DFT results

When C incorporated on the O sublattice (next to 2 Mg and 2 Ti) in pseudobrookite magnesium dititanate (1 in 30) is calculated with HSE06 hybrid DFT, the length of lattice vector a is 3.725 Å, the b is 9.707 Å, the length of lattice vector c is 10.11 Å, the ⟨d⟩ from the doped site to its 4 NNs is 2.166 Å and the volumetric strain based on volume per atom is 1.340 %. We ran r2SCAN meta-GGA on Cl incorporated on the Te sublattice (site 4 of 4) in Sb₄AsTe₇ [No. 164] (3.57% Cl) and found that its N(E) within ~0.4 eV of E_F is 0.372 states/eV per atom.